Simulation summary

* tetragonal (P42/nmc) HfO2, clamped to the polar phase's (011) plane at -1% biaxial strain, in its own lowest orientation: r²SCAN+rVV10 (remark: the tetragonal cell is distorted, and is tetragonal only on average) effective CN of Hf 6.4, average bond distance of Hf to its bonded neighbors 2.127 Å, effective CN of O 3.2, average bond distance of O to its bonded neighbors 2.129 Å
* orthorhombic Pbcn Hf0.5Zr0.5O2, clamped to the polar phase's (111) plane at +3% biaxial strain, in its own lowest orientation, one quasi-random Hf16Zr16O64 cell: r²SCAN+rVV10 effective CN of Hf 5.8, average bond distance of Hf to its bonded neighbors 2.089 Å, effective CN of Zr 5.8, average bond distance of Zr to its bonded neighbors 2.103 Å, effective CN of O 2.9, average bond distance of O to its bonded neighbors 2.097 Å